Simulation summary

rhombohedral InGaNAs [R3m, no. 160], -2% biaxial strain in the (0001) plane | PBE | volume 19.1 Å³ per atom
trigonal Si2GeSn [P3m1, no. 156], -4.5% biaxial strain in the (0001) plane | PET-OMat-S (machine-learned potential) | volume 23.7 Å³ per atom